Simulation summary

Within RPBE, tetragonal CaPd4Au8 [I4/mmm] (remark: −2.28 eV on another face) is found to have a ΔE_O* − ΔE_OOH* from RPBE of -1.86 eV.

Within RPBE, Ho2NiAs2 [P63/mmc] (remark: −3.46 eV on another face) is found to have a ΔE_O* − ΔE_OOH* from RPBE of -3.68 eV.

orthorhombic Pt2Cu7 [Fmmm] was studied in RPBE (remark: −2.99 eV on another face), where its ΔE_O* − ΔE_OOH* from RPBE equals -2.35 eV.